* amorphous phase of In-Ga-Zn-O with 1:2:1 cation stoichiometry, O atom (of a hydroxyl; neighbours In at 2.12 Å (which has 6 O), In at 2.31 Å (6 O); H at 0.967 Å; 0.97 Å from the defect) at interstitial H (charge +1; as a hydroxyl; nearest metals In at 2.7 Å, Ga at 2.9 Å, In at 2.9 Å, Ga at 3.2 Å and Ga at 3.3 Å), spectrum broadened by 1 eV, photon energies calibrated using the experimental ZnO peak: r²SCAN with a full core hole (remark: such values missed their lab check; a learned potential made the glass; includes a lasting rearrangement of the glass) O K-edge absorption threshold (taken at a cross-section of 0.25 Mb) 533.11 eV, center of mass of the O K-edge XAS spectrum between 528 and 548 eV 539.05 eV, photon energy of the 1st of 2 absorption maxima at the oxygen K edge 534.7 eV, O K-edge absorption peak energy (2nd of 2 peaks) 541.2 eV
* InGaZnO4 in the amorphous phase, O atom (neighbours Zn at 1.86 Å (which has 3 O), Ga at 1.87 Å (4 O), Ga at 1.91 Å (4 O); 2.46 Å from the defect) at an O vacancy (charge 0; the missing O was bonded to 2 Ga and 2 Zn; nearest metals Ga at 1.4 Å, Zn at 1.6 Å, Zn at 2.3 Å, Ga at 2.4 Å and Zn at 3.5 Å), spectrum broadened by 1 eV, photon energies calibrated using the experimental ZnO peak: r²SCAN with half a core hole (remark: such values missed their lab check; a learned potential made the glass) O K-edge absorption threshold (taken at a cross-section of 0.25 Mb) 532.64 eV, center of mass of the O K-edge XAS spectrum between 528 and 548 eV 539.11 eV, photon energy of the 1st of 3 absorption maxima at the oxygen K edge 535.9 eV, O K-edge absorption peak energy (2nd of 3 peaks) 539.6 eV, oxygen K-edge NEXAFS peak position (3rd peak out of 3) 543.8 eV
* amorphous phase of In-Ga-Zn-O with 2:1:2 cation stoichiometry, mean spectrum of 8 random O atoms, defect-free quenched configuration #4, spectral broadening 1 eV, measured ZnO peak used as the energy calibration standard: r²SCAN with half a core hole (remark: such values missed their lab check; a learned potential made the glass) O K-edge absorption threshold (taken at a cross-section of 0.25 Mb) 531.62 eV, center of mass of the O K-edge XAS spectrum between 528 and 548 eV 538.61 eV, photon energy of the 1st of 2 absorption maxima at the oxygen K edge 534.5 eV, O K-edge absorption peak energy (2nd of 2 peaks) 537.7 eV
* In2O3 in the amorphous phase, O atom (neighbours In at 2.08 Å (which has 5 O), In at 2.15 Å (5 O), In at 2.22 Å (5 O)), defect-free quenched configuration #3, spectral broadening 1 eV, measured ZnO peak used as the energy calibration standard: r²SCAN with half a core hole (remark: such values missed their lab check; a learned potential made the glass) O K-edge absorption threshold (taken at a cross-section of 0.25 Mb) 530.91 eV, center of mass of the O K-edge XAS spectrum between 528 and 548 eV 538.08 eV, photon energy of the 1st of 3 absorption maxima at the oxygen K edge 532.9 eV, O K-edge absorption peak energy (2nd of 3 peaks) 536.6 eV, oxygen K-edge NEXAFS peak position (3rd peak out of 3) 542.5 eV
* amorphous phase of In-Ga-Zn-O with 3:1:1 cation stoichiometry, O atom (neighbours Zn at 1.94 Å (which has 4 O), In at 2.07 Å (6 O), In at 2.14 Å (5 O)), defect-free quenched configuration #1, spectral broadening 1 eV, measured ZnO peak used as the energy calibration standard: r²SCAN with a full core hole (remark: such values missed their lab check; a learned potential made the glass) O K-edge absorption threshold (taken at a cross-section of 0.25 Mb) 531.03 eV, center of mass of the O K-edge XAS spectrum between 528 and 548 eV 538.31 eV, photon energy of the 1st of 3 absorption maxima at the oxygen K edge 533.1 eV, O K-edge absorption peak energy (2nd of 3 peaks) 535.7 eV, oxygen K-edge NEXAFS peak position (3rd peak out of 3) 540.5 eV
* amorphous phase of In-Ga-Zn-O with 5:1:3 cation stoichiometry, O atom (neighbours Zn at 1.94 Å (which has 4 O), Zn at 1.98 Å (4 O), Zn at 2.01 Å (4 O), In at 2.28 Å (6 O)), quenched configuration 2, free of defects, after an energy-lowering rearrangement, broadening width 1 eV, measured ZnO peak used as the energy calibration standard: LAK with a full core hole on r²SCAN geometries (remark: such values missed their lab check; a learned potential made the glass) O K-edge absorption threshold (taken at a cross-section of 0.25 Mb) 531.77 eV, center of mass of the O K-edge XAS spectrum between 528 and 548 eV 538.42 eV, photon energy of the 1st of 3 absorption maxima at the oxygen K edge 534.5 eV, O K-edge absorption peak energy (2nd of 3 peaks) 536.8 eV, oxygen K-edge NEXAFS peak position (3rd peak out of 3) 542.9 eV
* amorphous phase of In-Ga-Zn-O with 1:3:2 cation stoichiometry, hydroxyl's O at interstitial H (charge +1): r²SCAN with half a core hole (remark: such values missed their lab check; a learned potential made the glass) arithmetic mean of the oxygen K-edge onsets of 16 sites (defined at 0.25 Mb, 1 eV spectral broadening, energy axis calibrated with the measured ZnO peak) 533.80 eV, O K-edge XAS leading-edge position at a cross section of 0.25 Mb, minimum over 16 absorbing sites, with 1 eV broadening and energies calibrated to the measured ZnO peak 533.06 eV, maximum O K-edge absorption onset over 16 sites (cross-section threshold 0.25 Mb, 1 eV broadening, calibrated to the measured ZnO peak) 534.55 eV, 1σ(E_onset) for O K-edge absorption over 16 sites 0.50 eV, O K-edge XAS centroid (528–548 eV, 1 eV broadening, calibrated to the measured ZnO peak, averaged over 16 sites) 540.18 eV, centre of gravity of the oxygen K-edge X-ray absorption from 528 to 548 eV, with 1 eV broadening and the energy scale set by the measured ZnO peak, smallest of 16 site values 539.73 eV
* amorphous phase of In-Ga-Zn-O with 4:1:1 cation stoichiometry, O atom (neighbours In at 2.05 Å (which has 5 O), In at 2.11 Å (6 O), Zn at 2.16 Å (5 O), In at 2.19 Å (6 O)), defect-free quenched configuration #3, spectral broadening 1 eV, measured ZnO peak used as the energy calibration standard: r²SCAN with half a core hole (remark: such values missed their lab check; a learned potential made the glass) O K-edge absorption threshold (taken at a cross-section of 0.25 Mb) 531.53 eV, center of mass of the O K-edge XAS spectrum between 528 and 548 eV 538.76 eV, photon energy of the 1st of 3 absorption maxima at the oxygen K edge 533.4 eV, O K-edge absorption peak energy (2nd of 3 peaks) 540.0 eV, oxygen K-edge NEXAFS peak position (3rd peak out of 3) 545.4 eV